Calculated properties

Within DFT-PBEsol, the (0 0 1) face of La2SO6 in C2/c (film 7.9 angstroms in thickness) is found to have an electron affinity of 0.99 eV.

Within PBE+U, a (100)-oriented film of ordered Mg0.5Zn0.5F2 (~13 Å slab cut parallel to the {110} planes of the tetragonal parent structure) is found to have an electron affinity of 4.61 eV.

Within r2SCAN+rVV10, the (1 0 0) face of ordered Mg0.8Cd0.2S in I-4m2 (film 8.1 angstroms in thickness) is found to have an electron affinity of 3.28 eV.

The (0 1 0) face of AlBN2 in Pmc21 (film 10.0 angstroms in thickness) was studied in DFT-PBEsol, where its electron affinity equals 3.25 eV.